Calculated properties

r2SCAN+rVV10 gives HgIn2Te4(01-12) surface (space group R3, no. 146) (remark: may be polar) a surface energy per unit area of 0.42 J m⁻².
DFT (r2SCAN) predicts that Sc2Tc3Si (space group P63/mmc, no. 194) has a minimum over directions of the r2SCAN phonon-limited resistivity ρ at 300 K of 24.66 μΩ cm, a r2SCAN electrical resistivity anisotropy ratio (max/min) of 1.32, a ρ_ph(77 K) from Ziman's formula with r2SCAN of 3.30 μΩ cm, a temperature coefficient of the phonon-limited resistivity at 300 K in r2SCAN of 0.377 % per K, an electron transport lifetime τ_tr at 300 K (Drude model, r2SCAN) of 11.6 fs and a r2SCAN plasma frequency of 3.96 eV.
r2SCAN+rVV10 predicts that Mo5Si3Te3Se7S6 (space group Pm) has a volume of 25.3 Å³ per atom.
DFT (r2SCAN) gives Ti3Si2N6(0001) surface (space group P-3m1, no. 164) an electron work function of 5.10 eV.
r2SCAN+U predicts that Mg3NiO4 (space group P4/mmm, no. 123) (temperature: 300, grain: 20) (remark: without scattering by spins) has a r2SCAN+U Boltzmann-transport lattice thermal conductivity κ_l along the highest-κ direction at 300 K of 36.32 W/m·K, a directionally averaged isotopically pure lattice thermal conductivity κ_lat at 300 K from the Boltzmann transport equation with r²SCAN+U of 34.94 W/m·K, a lattice thermal conductivity along the a axis at 300 K from the Boltzmann transport equation with r2SCAN+U of 36.32 W/m·K, a b-axis lattice thermal conductivity κ_l at T = 300 K from Boltzmann transport theory at the r²SCAN+U level of 36.32 W/m·K and a c-axis lattice thermal conductivity at 300 K from the Boltzmann transport equation with r2SCAN+U of 26.24 W/m·K.
derived from AMSET without the carriers' screening of phonons (r2SCAN's bands fitted to HSE06's, with spin-orbit coupling), and from the phonons' Boltzmann equation (r2SCAN) gives ThCoBi (space group F-43m) (temperature: 300) a maximum p-type thermoelectric figure of merit at 900 K (κ_L scaled from 300 K) of 1.09.
Boltzmann equation in PET-MAD, on a structure that the potential relaxed and DFT didn't predicts that Zn3Ga4N6 (space group P21/c, no. 14) (temperature: 300) has a MLIP-BTE fraction of phonon thermal conductivity arising from intermode tunneling at 300 K of 1.14 %, a relative weight of the four-phonon channel in the scattering of phonons that carry heat, from MLIP-based Boltzmann transport at 300 K of 3.9 %, a MFP below which phonons contribute 50% of κ_lat at 300 K (ML potential, BTE) of 52.4 nm, an a-axis lattice thermal conductivity at 300 K (BTE, machine-learned potential) of 23.01 W/m·K, a lattice thermal conductivity along the b axis at 300 K from the Boltzmann transport equation with a machine-learning potential of 8.72 W/m·K and a phonon thermal conductivity along the c axis at 300 K from the BTE with an ML potential of 39.25 W/m·K.
DFT-PBEsol predicts that ScHfZrN3 (space group Imm2, no. 44) has a 300 K nanowire resistivity for a square cross section 8 nm on a side of 17.7 μΩ cm.
hybrid DFT (HSE06) predicts that YN (space group P63/mmc, no. 194) has a net magnetization of 0.00 μB/atom.
DFT (r2SCAN) predicts that ZnSi2As2Te2(101) surface (space group P-421m, no. 113) has a surface energy per unit area of 0.41 J m⁻².
r2SCAN, from the optical spectrum predicts that CuAl4 (space group P4/nmm) has a conduction-electron plasma energy of 6.40 eV.
r2SCAN, from the Fermi surface gives Ba2BiMgO6 (space group Fm-3m, no. 225) an average unscreened plasma frequency of 1.52 eV.
DFT (r2SCAN) predicts that Ba2Sn (space group Fm-3m, no. 225) has a mass density of 4.37 g/cc, an energy above the convex hull of competing phases of 44 meV per atom and a cohesive energy per atom of 3.17 eV/atom.
DFT (r2SCAN) predicts that LiCu2Al (space group P63/mmc, no. 194) has a volume of 13.7 Å³ per atom.
hybrid DFT (HSE06) predicts that CuIrO2 (space group R-3m, no. 166) has a calculated E_g^dir of 2.91 eV, a mass density of 9.82 g/cc and an energy above the convex hull of competing phases of 75 meV per atom.
r2SCAN+rVV10 gives CaIn2Se3 (space group P-3m1) a volume of 25.4 Å³ per atom.
DFT (r2SCAN) gives NdBi2 (space group Cmce) a logarithmic average phonon frequency ω_log in r2SCAN of 7.9 meV and an electron–phonon coupling constant times mean square phonon energy of 31 meV².
hybrid DFT (HSE06) predicts that CdV4O11 (space group Cmcm, no. 63) has a calculated E_g^dir of 3.70 eV.
Experimentally, Nd2Si2O7 (P21/c) has a density of 5.04 g/cm³ (type G (pseudo-orthorhombic, P21/n), powder, X-ray density). DFT (r2SCAN) predicts that G-Nd2Si2O7 has a mass density of 4.98 g/cc and an energy above the convex hull of competing phases of 6 meV per atom.
DFT (r2SCAN) predicts that the (170) surface of YGaAlSi (space group Cmcm) has a surface energy per unit area of 0.81 J m⁻².
r2SCAN+rVV10 gives Ag2Sn2Te3(01-15) surface (space group R-3m, no. 166) a surface energy per unit area of 0.34 J m⁻².
G0W0 with the Wannier-Mott model (from r2SCAN) gives Ga2AlP3 (space group P3m1) (remark: estimated for the indirect exciton, with the direct one at 2.99 eV, and with the binding by the Wannier-Mott model) a calculated G0W0+BSE optical gap of 2.47 eV.
r2SCAN+rVV10 predicts that HgIn2Se2 (space group P-3m1, no. 164) has a net magnetization of 0.00 μB/atom.
DFT (r2SCAN) gives the (170) surface of Ta3W4B2 (space group Cmmm) an electron work function of 4.97 eV.